{"formula": "GaB3N2As2", "sg": "Pmm2", "xc": "DFT-r2SCAN", "remark": "doubtful: it includes the strain energy of another functional's geometry", "formation energy [eV per atom]": 0.09}
{"formula": "IrCo", "sg": "R-3m", "case": "-2.4% uniaxial strain along [0001]", "xc": "DFT-PBE", "DOS near EF (about ±0.4 eV) [states/eV per atom]": 1.260, "largest local spin magnetic moment μ_spin [μ_B]": 1.431}
{"formula": "HfZr2TiO8", "sg": "C222", "case": "+3% biaxial strain in the (001) plane", "xc": "DFT-PBEsol", "energy difference ΔE with respect to the unstrained lattice [meV atom⁻¹]": 13.06, "average in-plane normal stress (+ tensile, − compressive) [GPa]": 5.374}
{"formula": "CsGaCuAs2", "sg": "P-4m2", "xc": "PET-OMAD-S (machine-learned potential)", "lowest optical-branch frequency at the BZ center (negative for an imaginary mode) [cm-1]": 38.61}
{"formula": "B32 LiIn", "xc": "DFT-PBEsol", "remark": "doubtful: it includes the strain energy of another functional's geometry", "formation energy [eV per atom]": -0.30}
{"formula": "tetragonal WSi2", "sg": "I4/mmm", "case": "-2% biaxial strain in the (001) plane", "xc": "MACE-MPA-0 (machine-learned potential)", "energy difference ΔE with respect to the unstrained lattice [meV atom⁻¹]": 23.65, "average in-plane normal stress (+ tensile, − compressive) [GPa]": -14.46}
{"formula": "Au8O3S", "sg": "P-42m", "case": "+0.8% biaxial strain in the (001) plane", "xc": "DFT (LDA)", "hole conductivity effective mass (directional harmonic mean) [m_0]": 0.672}
{"formula": "Zn2SeTe", "sg": "R3m", "case": "+2% uniaxial strain along [0001]", "xc": "Stillinger-Weber (force field)", "remark": "without LO-TO splitting", "highest phonon wavenumber at q = 0 (without LO–TO splitting) [cm-1]": 312}